First-principles data

Experimentally, Si (Fd-3m) has a Vickers hardness of 11.7 GPa (175 g load) and a longitudinal speed of sound of 8.95 km/s (298 K, isotropic average from elastic moduli). Experimentally, Si (diamond, Fd-3m) has a Poisson's ratio of 0.27 (single crystal, 300 K), a transverse speed of sound of 5845 m/s (298 K) and a Debye temperature of 645 K (300 K). CHGNet 0.3.0 (machine-learned potential) gives hexagonal diamond Si an elastic tensor component C$_{44}$ of 46.67 GPa, a Poisson's ratio from the Hill-averaged bulk and shear moduli of 0.266, an estimated Vickers hardness (empirical correlation) of 7.075 GPa, an aggregate compressional wave velocity V$_P$ of 7.999 km/s, a polycrystalline transverse sound velocity of 4.519 km/s and an elastic-constant Debye temperature T$_D$ of 548.3 K.